Computed values

Crystal, Space group, Case, Theory, Remark, Result, expt.
monoclinic La2MoSTe4, "Pm, no. 6", -, optB88-vdW, -, density of states within about 0.4 eV of the Fermi level 0.691 states/eV per atom, -
(11-20)-oriented rhombohedral Ti4CuAl3 surface, "R3m, no. 160", film thickness 4.3 Å, PET-OMAD-S (machine-learned potential), -, surface energy 1.70 J/m2, -
cubic Sc2Pd, "Fd-3m, no. 227", "Lu atom occupying a Sc lattice site (Lu_Sc) (14-fold site), on 1 of 16 sublattice sites", r²SCAN, -, lattice constant a 12.48 Å; mean distance from the doped site to its 2 nearest neighbours 2.912 Å; change in volume per atom 0.779 %, -
Cr5Fe3, Cmmm, -, GGA-PBEsol, -, bulk modulus 255 GPa, -
ferroelectric lithium niobate, -, "H atom occupying a Li lattice site (H_Li), on 1 of 14 sublattice sites", GGA-PBEsol, doubtful: the cell isn't fully relaxed, calculated widest gap near the Fermi level 3.350 eV; calculated gap between filled and empty levels 3.350 eV, undoped LiNbO3 (R3c): band gap 4.0 eV (approximate)
orthorhombic Hf3TiIn, "Cmcm, no. 63", -, HSEsol, -, density of states within about 0.4 eV of the Fermi level 0.683 states/eV per atom, -
Cu2GeTe3, Cm, "Pb substituting for Ge, 1 in 5", optB88-vdW, -, density of states within about 0.4 eV of the Fermi level 0.295 states/eV per atom, -
orthorhombic cobalt tellurite, "Pnma, no. 62", -, PBE0, not the ground state, largest spin moment on one atom 2.710 μB, -
Co2Ag3Cu3, R-3m, "Ni substituting for Cu (next to 6 Co and 6 Cu), 8.33% Ni", r²SCAN, "doubtful: differences from other cells or methods may come from unequal k-meshes, smearings or other settings", net spin moment of the cell 16.08 μB, -
monoclinic CrPd2O6, "C2/m, no. 12", "2D slab, 3-layer", rVV10, -, net moment 0.22 μB/atom, -
(11-20)-oriented rhombohedral PbSnTe2 surface, "R-3m, no. 166", film thickness 4.5 Å, GGA-PBEsol, -, electron affinity 3.74 eV, -
(11-20)-oriented hexagonal PtNi2Cu3 surface, "P-6m2, no. 187", film thickness 6.4 Å, GGA-PBEsol, -, net moment 0.14 μB/atom, -
gallium phosphide, -, "Se atom occupying a Ga lattice site (Se_Ga), on 1 of 16 sublattice sites", EV93, -, net spin moment of the cell 0.993 μB; largest spin moment on one atom 0.231 μB, -
ZrSnPtSe5S, Cm, -, MS1, -, hole mass (harmonic mean over directions) 0.455 m_e, -
Al4CO4, Cmc21, "Pb substituting for Al (site 3 of 3), 12.5% Pb", r2SCAN+SOC, -, "net spin moment of the cell 0.992 μB; largest spin moment on one atom 0.282 μB; largest orbital moment on one atom, in size 0.003 μB", -
(110)-oriented orthorhombic TaNbSi surface, "Fmmm, no. 69", film thickness 4.4 Å, HSE06, doubtful: it includes the strain energy of another functional's geometry, surface energy 2.43 J/m2, -